| compound | method | remark | insulator density [g/cm³] | insulator's optical permittivity |
|---|---|---|---|---|
| amorphous Al2Ti2O7 on GaN | r2SCAN | a learned potential made the glass | 3.14 | 3.65 |